Task: estimate the r2SCAN+rVV10 result for Ag1 La1 Se3 Sr1 (space group Pnma, No. 62).
Answer: K0 46 GPa

Q: What does r2SCAN+rVV10 give for K3 Se6 Sr2 U1 (space group C2/m, No. 12)?
A: The electron effective mass along b is 3.5 mₑ, the electron effective mass along a direction 2° from [100] is 9.4 mₑ and the electron effective mass me* at 2° from the (001) normal is 13 mₑ.

Q: What does DFT-r2SCAN give for As3 La2 Mg1 Ni4 (space group P4̄m2, No. 115)?
A: The shortest Ni–As bond length is 2.37 Å, the shortest Mg–Ni bond length is 2.49 Å and the shortest La–As bond length is 3.14 Å.

Q: What does r2SCAN+rVV10 give for Pd1 Pt3 Te8 (space group C2/m, No. 12)?
A: The CIELAB lightness L* is 86, the a* value is -2, the colour coordinate b* is 1 and the C* value in CIELAB color space is 2.

Q: What does DFT-r2SCAN give for Ir1 Li1 Lu2 (space group Fm3̄m, No. 225)?
A: The ⟨V_Bader⟩(Li) is 3.5 Å³, the ⟨V_Bader⟩(Lu) is 17.1 Å³ and the ⟨V_Bader⟩(Ir) is 39.6 Å³.

Task: estimate the DFT-r2SCAN result for As4 Pt1 Rh3 Sr2 (space group P4̄m2, No. 115).
Answer: cell volume per atom 19.1 Å³/atom

Task: estimate the r2SCAN+rVV10 result for Pb6As2PI3 (space group C2/m).
Answer: 6s-projected local density of states at the Fermi level per eV per lead atom 0.003, 6p-projected local density of states at the Fermi level per eV per lead atom 0.027, 4s-projected local density of states at the Fermi level per eV per arsenic atom 0.012, 4p-projected local density of states at the Fermi level per eV per arsenic atom 0.025, 3p-projected local density of states at the Fermi level per eV per phosphorus atom 0.024 and 5p-projected local density of states at the Fermi level per eV per iodine atom 0.002

Task: estimate the r2SCAN shifted to the HSE06 gap result for Ba1 Cs1 F6 Sb1 (space group P3, No. 143).
Answer: absorption threshold for vertical transitions at α = 1 μm⁻¹ 6.57 eV, theoretical absorption onset relative to the band gap 0.22 eV, absorption threshold for vertical transitions at α = 10 μm⁻¹ 6.57 eV, absorption coefficient at 589 nm from direct transitions 0.00 per μm and ideal solar cell efficiency η (thickness L = 0.5 μm, direct absorption) 0.0 %